Computed values

polar orthorhombic (Pca21) ZrO2 with La on 6.25% of the cation sites and Nb on 6.25% of the cation sites ((001) film at -2% biaxial strain, one quasi-random Zr28La2Nb2O64 cell, uniform polarization reversal with oxygen crossing the cation planes, through Pbcm) was studied in DFT-PBEsol (remark: the same calculation in r2SCAN+rVV10 missed its lab check; real films switch at far lower fields), where its intrinsic coercive field for forward switching, from the steepest slope of the energy path equals 13.7 MV/cm and its theoretical intrinsic coercivity from the steepest slope of the polarization-reversal path, backward equals 12.5 MV/cm.
Within DFT-HSE06, substitutional C on an O site near the amorphous SiO2/amorphous InGaZnO4 interface (6.4 Å from interface 2 on the amorphous InGaZnO4 side) (remark: one site in one model; shallow levels aren't counted; includes a wider rearrangement of the stack; its depth differs with its charge) is found to have a most stable defect charge state with the Fermi energy at the amorphous InGaZnO4 valence-band edge of 6 e and a stable charge q with the Fermi energy at the amorphous InGaZnO4 conduction-band edge of 4 e.
An O atom (bonded to 1 In and 3 Zn; 2.98 Å from the defect) at interstitial H (charge -1; as H on metal; nearest metals Zn at 1.6 Å, In at 2.0 Å, Zn at 2.7 Å, Zn at 2.8 Å and Zn at 3.1 Å) in a-In–Ga–Zn–O with cation ratio In:Ga:Zn = 4:2:3 was studied in HSE06 on r²SCAN geometries (remark: such values missed their lab check; a learned potential made the glass; usually not the lowest form at this charge; includes a lasting rearrangement of the glass), where its C_Q(¹⁷O) equals -2.32 MHz.
O interstitial (O_i) near the interface, o-HfO2(100) on a-SiO2 (0.5 Å into amorphous SiO2 from interface 1, bonded to 1 Hf + 1 O at charge +1 and to 1 Hf + 1 Si at charge -2) was studied in DFT-HSE06 (remark: one site in one model; shallow levels aren't counted), where its stable charge state (EF at VBM of orthorhombic HfO2) equals 1 e and its stable charge q for EF at the CBM of orthorhombic HfO2 equals -2 e.
A Zn atom (bonded to 5 O; 3.26 Å from the defect) at an O vacancy with one H 2.1 Å away (charge -1; as H on metal; the missing O was bonded to 1 In, 1 Ga and 1 Zn; the metals nearest to the vacant site are Zn at 1.5 Å, Ga at 1.6 Å, In at 2.4 Å, Ga at 3.1 Å and Zn at 3.3 Å) in a-In–Ga–Zn–O with cation ratio In:Ga:Zn = 1:3:2 was studied in DFT-r2SCAN (remark: such values missed their lab check; a learned potential made the glass; the structure isn't a minimum in HSE06; metals trap two of the electrons, and in HSE06 such forms are almost never as stable as charge +1), where its QCC C_Q for Zn-67 equals 18.2 MHz and its quadrupole asymmetry parameter η equals 0.80.
Within DFT-r2SCAN, IrO2 (P42/mnm, no. 136) (rutile-type, [110] uniaxial tension, all other stress components relaxed) (remark: past the first instability in r2SCAN) is found to have a length of the most stretched Ir–O bond at 15% tensile strain of 2.266 Å, a length of the most stretched Ir–O bond at 16.3% tensile strain of 2.306 Å, a length of the most stretched Ir–O bond at 17.5% tensile strain of 2.345 Å, a length of the most stretched Ir–O bond at 18.8% tensile strain of 2.393 Å and a length of the most stretched Ir–O bond at 20% tensile strain of 2.447 Å.
Within RPBE//rev-vdW-DF2, the reaction AlH2(MeCp)* → AlH2* + (MeCp)* on Al-terminated D023-ZrAl3(110) is found to have an activation barrier relative to the adsorbed reactant of 0.59 eV and an energy of the activated complex relative to the reactant in the gas phase of -0.96 eV.
Within r²SCAN ΔSCF, an O atom (neighbours Ga at 1.80 Å (which has 4 O), Ga at 1.84 Å (3 O); 2.34 Å from the defect) at an O vacancy (charge 0; the missing O was bonded to 3 Ga; nearest metals Ga at 1.2 Å, Ga at 1.7 Å, Ga at 2.6 Å, Ga at 3.1 Å and Ga at 3.1 Å) in amorphous ternary oxide containing gallium and zinc in a mole ratio of 5 to 1 (remark: not checked against measurements; a learned potential made the glass; includes a lasting rearrangement of the glass) is found to have an O 1s core-level binding energy shift relative to the O average in the defect-free film of -0.81 eV.
SiHN(CH3)2* → N(CH3)2* + SiH* on the Sc/Si-terminated ScSi(010) surface (lattice parameters c < a < b) was studied in RPBE//rev-vdW-DF2, where its activation barrier relative to the adsorbed reactant equals 0.24 eV.
the reaction Ni(EtCp)2(g) + 7/4 HCHO(g) → Ni(s) + 9/4 cyclo[C(CHCH3)CHCHCHCH](g) + 7/4 H2O(g) was studied in RPBE//rev-vdW-DF2 (remark: this method missed its lab check, putting depositions too far uphill), where its reaction energy (electronic) equals -0.83 eV, its Gibbs reaction energy at 200 °C, all gases at 1 bar each equals -1.75 eV, its Gibbs reaction energy at 300 °C, all gases at 1 bar each equals -1.93 eV and its Gibbs reaction energy at 400 °C, all gases at 1 bar each equals -2.12 eV.
Within harmonic transition-state theory on RPBE//rev-vdW-DF2, the reaction AlI2* + NiCl2* → AlClI2* + NiCl* on Al-terminated NiAl(100) (remark: an adsorbate has partly split) is found to have a log10 of the forward rate coefficient in s⁻¹ per surface site at 200 °C, for unit coverages of the reactants of 6.6, a log10 of the forward rate coefficient in s⁻¹ per surface site at 300 °C, for unit coverages of the reactants of 7.7 and a log10 of the forward rate coefficient in s⁻¹ per surface site at 400 °C, for unit coverages of the reactants of 8.4.
The band of the umbrella of CH3 bonded to N (6 modes per cell) at the reacting site after the step O-H* + Hf(NMe2)4 → O-Hf(NMe2)3* + HNMe2 on hydroxylated MgO(111), with 13.1 bridging OH per nm² (0.9 nm² cell) was studied in rev-vdW-DF2 (remark: such values missed their lab check in r2SCAN+rVV10; the product may have lower forms), where its mean harmonic wavenumber weighted by IR intensity equals 1385 cm⁻¹.